{"formula": "HNEtMe adsorbed on fluorinated α-Al2O3(0001), with 15.3 bridging F per nm²", "case": "undissociated, 0.73 molecules/nm²", "xc": "r2SCAN+rVV10", "min. nonbonded d(N···Al), N in adsorbate, Al in surface [angstrom]": 3.37}